Calculated properties

Q: What does r²SCAN give for tetragonal La2ZrIr4Ge3 (P-4m2)?
A: The mean interband ε2 from 800 to 2500 nm is 25.

Q: What does r²SCAN give for tetragonal YMgRh2 (P4/mmm)?
A: The electrons per atom (filled shells, Y 4d) is 2.2, the band centre from the Fermi level (filled shells, Y 4d) is -2.56 eV, the electrons per atom (filled shells, Rh 4d) is 8.6 and the band centre from the Fermi level (filled shells, Rh 4d) is -2.02 eV.

Q: What does r²SCAN give for monoclinic Cu2Al2TeS3 (C2)?
A: The electrons per atom (filled shells, Cu 3d) is 9.8, the band centre from the valence band top (filled shells, Cu 3d) is -1.68 eV, the electrons per atom (filled shells, Al 3p) is 1.7, the electrons per atom (filled shells, Te 5s) is 1.7, the band centre from the valence band top (filled shells, Te 5s) is -11.52 eV and the electrons per atom (filled shells, Te 5p) is 4.6.

Q: What does r²SCAN give for Cu9Al2Ge (P4/mmm)?
A: The width of hyperbolic range is 0.00 eV and the mean interband ε2 from 800 to 2500 nm is 23.

Task: estimate the r²SCAN result for rhombohedral CaAu4Zn2Sn (R-3m).
Answer: mean Bader charge (Ca) 1.47 e, mean Bader charge (Au) -0.78 e, mean Bader charge (Zn) 0.48 e and mean Bader charge (Sn) 0.69 e

Task: estimate the r²SCAN result for CaLaPd5P2 (P4/mmm).
Answer: electrons per atom (filled shells, P 3p) 3.6 and band centre from the Fermi level (filled shells, P 3p) -4.62 eV

Q: What does r²SCAN shifted to the HSE06 gap give for orthorhombic KGaH2 (Pnma)?
A: The refractive index at long wavelengths is 2.19, the electronic permittivity is 4.80, the refractive index at 589 nm is 2.67, the birefringence at long wavelengths is 0.671, the birefringence at 589 nm is 1.604 and the onset of direct absorption at 1 per μm is 2.36 eV.

Task: estimate the r²SCAN+U result for tetragonal RbBa2Ni2F11 (I4/mmm).
Answer: mean electron effective mass 7.00 electron masses

Task: estimate the r²SCAN result for orthorhombic Rb2ZrSiO5 (Pnma).
Answer: electron mass (along b) 0.53 m_e, electron mass (along c) 5.7 m_e and electron mass (along a) 47 m_e

Task: estimate the r²SCAN result for monoclinic Na2BiSbS4 (P2/m).
Answer: quadrupole coupling size (Sb) 19.6 MHz and highest NQR line (Sb) 5.84 MHz

Task: estimate the r²SCAN result for Cu2MnGe (P4/mmm).
Answer: largest spin moment within a sphere 3.59 μB

Task: estimate the r²SCAN result for monoclinic AgZnIn3 (P21/m).
Answer: computed band gap 0.00 eV

Q: What does r²SCAN give for Ca3Au3Sn (C2/m)?
A: The mean Bader charge (Ca) is 1.41 e, the mean Bader charge (Au) is -1.35 e and the mean Bader charge (Sn) is -0.18 e.

Q: What does r²SCAN give for orthorhombic CaNi4Ga (Cmmm)?
A: The nearest neighbours (Ni–Ni) is 2.42 Å, the nearest neighbours (Ni–Ga) is 2.46 Å and the nearest neighbours (Ca–Ni) is 2.80 Å.

Task: estimate the r²SCAN result for Sr3LaAl8 (P3m1).
Answer: wavelength (dip in reflectance) 390 nm and reflectance (dip in reflectance) 55 %

Task: estimate the r²SCAN+rVV10 result for triclinic PdTeIBr (P-1).
Answer: volume 29.0 Å³ per atom

Task: estimate the r²SCAN result for cubic Ni8RuS8 (Fm-3m).
Answer: mean spins with what they induce (Ni) 0.27 μB

Task: estimate the r²SCAN result for tetragonal SrPtGa3 (I4mm).
Answer: computed band gap with spin-orbit coupling 0.00 eV

Q: What does r²SCAN give for monoclinic YbNbO4 (ytterbium niobate) (C2/c)?
A: The bulk over shear modulus is 2.42, the longitudinal sound speed is 5.64 km/s, the transverse sound speed is 2.91 km/s, the mean sound speed is 3.26 km/s, the Debye temperature is 425 K and the minimum lattice thermal conductivity is 1.2 W/(m K).

Task: estimate the r²SCAN result for hexagonal Nb4InGaB2 (P-6m2).
Answer: quadrupole coupling size (Ga) 57.1 MHz, highest NQR line (Ga) 28.5 MHz and field gradient Vzz (B) 0.03 ×10²¹ V/m²

Q: What does r²SCAN give for orthorhombic Ca2Co2GaC (Immm)?
A: The formation energy is -0.21 eV per atom.

Q: What does r²SCAN give for tetragonal Hf2Ni3Zn (P4mm)?
A: The states at Fermi level with spin-orbit coupling is 0.40 per eV per atom and the cohesive energy with spin-orbit coupling is 4.94 eV/atom.

Q: What does r²SCAN give for tetragonal La2NiGa7 (I41md)?
A: The reflectance (450 nm) is 57 %, the reflectance (550 nm) is 58 %, the reflectance (633 nm) is 57 % and the reflectance (650 nm) is 57 %.

Task: estimate the r²SCAN result for tetragonal YSc2In (I-4m2).
Answer: reflectance (450 nm) 47 %, reflectance (550 nm) 53 %, reflectance (633 nm) 57 % and reflectance (650 nm) 57 %

Task: estimate the r²SCAN+rVV10 result for MnTe (Pnma).
Answer: field gradient Vzz (Mn) 1.46 ×10²¹ V/m², field gradient's asymmetry (Mn) 0.71, quadrupole coupling size (Mn) 11.6 MHz, highest NQR line (Mn) 3.23 MHz, field gradient Vzz (Te) -6.74 ×10²¹ V/m² and field gradient's asymmetry (Te) 0.65

Task: estimate the r²SCAN result for orthorhombic Co2RhSn3 (Cmmm).
Answer: net magnetic moment 0.00 μB per atom

Q: What does r²SCAN give for CuNiTe3 (Cmc21)?
A: The elastic constant (C44) is 19.2 GPa, the elastic constant (C55) is 18.2 GPa and the elastic constant (C66) is 23.2 GPa.

Q: What does r²SCAN give for tetragonal LaRh2Ge2 (I4/mmm)?
A: The interband ε2 (0.5 eV) is 39, the interband ε2 (0.75 eV) is 27, the interband ε2 (1 eV) is 26, the interband ε2 (1.25 eV) is 22, the interband ε2 (1.5 eV) is 16 and the interband ε2 (2 eV) is 15.

Q: What does r²SCAN+rVV10 give for monoclinic Tl3Np2VSe6 (C2/m)?
A: The field gradient Vzz (V) is 1.90 ×10²¹ V/m², the field gradient's asymmetry (V) is 0.72, the quadrupole coupling size (V) is 2.39 MHz and the highest NQR line (V) is 0.484 MHz.

Q: What does r²SCAN give for NbW3 (Immm)?
A: The computed band gap with spin-orbit coupling is 0.00 eV.

Q: What does r²SCAN give for monoclinic Na2LiGaF6 (P21/c)?
A: The formation energy is -3.06 eV per atom.

Task: estimate the r²SCAN result for hexagonal Hf2GeP (P63/mmc).
Answer: field gradient Vzz (Hf) -11.7 ×10²¹ V/m², field gradient's asymmetry (Hf) 0.00, quadrupole coupling size (Hf) 955 MHz, highest NQR line (Hf) 205 MHz, field gradient Vzz (Ge) -2.16 ×10²¹ V/m² and field gradient's asymmetry (Ge) 0.00